Calculated properties

1. monoclinic ScAg2Zn2 (No. 8): r2SCAN meta-GGA elastic constant (C11) 165 GPa, elastic constant (C12) 79.9 GPa, elastic constant (C13) 42.6 GPa, elastic constant (C22) 166 GPa, elastic constant (C23) 42.5 GPa, elastic constant (C33) 211 GPa
2. Ag2MgCoF6 (P21/c): r²SCAN+U field gradient Vzz (Co) 9.52 ×10²¹ V/m², field gradient's asymmetry (Co) 0.11, quadrupole coupling size (Co) 96.7 MHz, highest NQR line (Co) 20.7 MHz